Calculated properties

compound & system & method & remark & result \\
\hline
pristine GaN(10-10) & Al atom (bonded to 2 C and Cl, and to N of the surface) of intact adsorbed AlMe2Cl, adsorption density 1.01 nm⁻² & HSE06 ΔSCF on r²SCAN+rVV10 geometries & its lab check passed, but had no case like this; its calibration, in a metal, may not carry over; at best metastable, as a reacted form is lower & core-level Al 2p3/2 binding energy (from the vacuum level of the adsorbate-free surface, calibrated to one measured line) 77.83 eV \\
AlN(0001) with 3/4 ML of F (1 ML = one per top-layer Al atom) & surface Al atom (bonded to F and 3 N; 1.7 Å below the adsorbate-free surface's top heavy atom; one of 2 alike) beside intact adsorbed MoO2Cl2, adsorption density 1.00 nm⁻² & HSE06 ΔSCF on r²SCAN+rVV10 geometries & its lab check passed, but had no case like this; the slab has an unscreened polarization field; the slab's own field lowers the top's lines by roughly 0.55 eV against the substrate's; its calibration, in a metal, may not carry over; a bond of the surface opens & core-level Al 2p3/2 binding energy (from the vacuum level of the adsorbate-free surface, calibrated to one measured line) 79.53 eV \\
bare TiSi₂ (001) substrate (C54 phase) & Al atom (in CH3AlCl2; bonded to C and 2 Cl, and to 2 Si and 2 Ti of the surface) of reacted AlMeCl2 (inserted into a surface bond), adsorption density 0.64 nm⁻² & RPBE ΔSCF on r²SCAN+rVV10 geometries & its lab check passed, but had no case like this; the thin slab distorts; the surface is metastable, as it has a lower form; its calibration, in a metal, may not carry over; other products may be lower & core-level Al 2p3/2 binding energy (from the Fermi level, calibrated to one measured line) 74.09 eV \\
pristine (0001) facet of α-phase Al₂O₃ & surface Al atom (bonded to 3 O, and to Br of the adsorbate; 0.4 Å above the adsorbate-free surface's top heavy atom; one of 3 alike) beside intact adsorbed TiBr4, adsorption density 0.73 nm⁻² & r²SCAN ΔSCF on r²SCAN+rVV10 geometries & its lab check passed, but had no case like this; partly dissociated, with a bond stretched by over 18%; its calibration, in a metal, may not carry over & core-level Al 2p3/2 binding energy (from the vacuum level of the adsorbate-free surface, calibrated to one measured line) 78.94 eV \\
bare Al(111) & surface Al atom (bonded to 7 Al, and to Cl and Ti of the adsorbate; 0.2 Å above the adsorbate-free surface's top heavy atom) beside the adsorbed product of the step TiCl4 → TiCl3* + Cl*, coverage 0.91 per nm² & RPBE ΔSCF on r²SCAN+rVV10 geometries & its lab check passed, but had no case like this; the product may have lower forms & core-level Al 2p3/2 binding energy (from the Fermi level, calibrated to one measured line) 73.08 eV; core-level Al 2p3/2 binding-energy shift (relative to the substrate's own line) 0.43 eV \\
adsorbate-free Ge(100) with buckled Ge-Ge dimers in a p(2×2) arrangement & Al atom (in C4H10AlO; bonded to O and C, and to 2 Ge of the surface) of the adsorbed product of the step AlMe2(OiPr) → AlMe(OiPr)* + Me*, adsorption density 0.78 nm⁻² & HSE06 ΔSCF on r²SCAN+rVV10 geometries & its lab check passed, but had no case like this; its calibration, in a metal, may not carry over; the product may have lower forms & core-level Al 2p3/2 binding energy (from the vacuum level of the adsorbate-free surface, calibrated to one measured line) 78.66 eV \\
bare anatase TiO2(101) & Al atom (bonded to 3 C, and to O of the surface) of intact adsorbed AlEt3, coverage 0.86 per nm² & r²SCAN ΔSCF on r²SCAN+rVV10 geometries & its lab check passed, but had no case like this; its calibration, in a metal, may not carry over; at best metastable, as a reacted form is lower & core-level Al 2p3/2 binding energy (from the vacuum level of the adsorbate-free surface, calibrated to one measured line) 77.55 eV \\
fluorinated m-HfO₂(001) with 7.6 bridging F/nm² & Al atom (bonded to 3 Cl, and to O of the surface) of intact adsorbed AlCl3, adsorption density 0.95 nm⁻² & HSE06 ΔSCF on r²SCAN+rVV10 geometries & its lab check passed, but had no case like this; one of several forms of this termination; the surface is metastable, as it has a lower form; its calibration, in a metal, may not carry over & core-level Al 2p3/2 binding energy (from the vacuum level of the adsorbate-free surface, calibrated to one measured line) 80.76 eV \\
NH₂/NH-terminated β-Si₃N₄(10-10) with 4.5 NH₂ nm⁻² and 4.5 NH nm⁻² & Al atom (bonded to 3 C, and to N of the surface) of intact adsorbed AlMe3, adsorption density 0.76 nm⁻² & PBEsol ΔSCF on r²SCAN+rVV10 geometries & its lab check passed, but had no case like this; its calibration, in a metal, may not carry over & core-level Al 2p3/2 binding energy (from the vacuum level of the adsorbate-free surface, calibrated to one measured line) 76.44 eV \\
bare Pt(111) surface & Al atom (in CH3Al; bonded to C, and to 3 Pt of the surface) of reacted AlMe3 (split into CH3Al (on Pt) and 2 × CH3 (on Pt)), adsorption density 0.94 nm⁻² & RPBE ΔSCF on r²SCAN+rVV10 geometries & its lab check passed, but had no case like this; its calibration, in a metal, may not carry over; other products may be lower & core-level Al 2p3/2 binding energy (from the Fermi level, calibrated to one measured line) 72.44 eV \\
hydroxylated monoclinic ZrO2(-111), with 4.5 bridging OH per nm² & Al atom (bonded to O and 2 C, and to O of the surface) of intact adsorbed AlMe2(OiPr), coverage 0.75 per nm² & r²SCAN ΔSCF on r²SCAN+rVV10 geometries & its lab check passed, but had no case like this; its calibration, in a metal, may not carry over; a bond of the surface opens & core-level Al 2p3/2 binding energy (from the vacuum level of the adsorbate-free surface, calibrated to one measured line) 77.85 eV \\
bare W(110) surface & Al atom (in C2H6Al; bonded to 2 C, and to 4 W of the surface) of the adsorbed product of the step AlHMe2 → AlMe2* + H*, adsorption density 0.88 nm⁻² & r²SCAN ΔSCF on r²SCAN+rVV10 geometries & its lab check passed, but had no case like this; its calibration, in a metal, may not carry over; the product may have lower forms & core-level Al 2p3/2 binding energy (from the Fermi level, calibrated to one measured line) 72.24 eV \\
Si(111) slab with every first-layer Si singly terminated by F & Al atom (in C2H6AlCl; bonded to 2 C and Cl, and to F of the surface) of reacted AlMe2Cl (turned into C2H6AlClF (with F from the slab, on Si)), adsorption density 0.87 nm⁻² & HSE06 ΔSCF on r²SCAN+rVV10 geometries & its lab check passed, but had no case like this; an idealized termination; its calibration, in a metal, may not carry over; other products may be lower & core-level Al 2p3/2 binding energy (from the vacuum level of the adsorbate-free surface, calibrated to one measured line) 79.61 eV \\